Calculated properties

Within DFT-HSE06, Na3SCl [R3c] is found to have a theoretical energy gap of 3.55 eV. Within DFT-HSE06, F4 Hg3 Tl4 [Pmm2] is found to have a theoretical energy gap of 0.89 eV. Co1 O2 Tl1 [R3̄m] was studied in r2SCAN+U, where its theoretical energy gap equals 0.00 eV. Within DFT-PBEsol, LiNb2ReIn2 [P4/mmm] is found to have a theoretical energy gap of 0.00 eV. hydrogen iodide (HI) [P4̄2₁c] was studied in r2SCAN+rVV10, where its theoretical energy gap equals 4.31 eV. Within DFT-r2SCAN, Al1 Ir2 Mg1 [P4/mmm] is found to have a theoretical energy gap of 0.00 eV. Cd1 Hg1 Si1 Te4 [P4̄2₁m] (start: r²SCAN) was studied in GW (G₀W₀@r2SCAN), where its theoretical energy gap equals 1.97 eV. F16 Sn6 Zr1 [C2/c] was studied in r2SCAN+rVV10, where its theoretical energy gap equals 4.25 eV.